Simulation summary

## Mg6Y3Ca in P21/m
r2SCAN results
elastic constant (C44): 19.6 GPa
elastic constant (C55): 20.2 GPa
elastic constant (C66): 27.7 GPa
elastic constant (C15): -13.0 GPa
elastic constant (C25): 13.2 GPa
elastic constant (C35): -1.1 GPa

## Mo2NCl8 in P2/c
r2SCAN+U+rVV10 results
elastic constant (C46): -0.9 GPa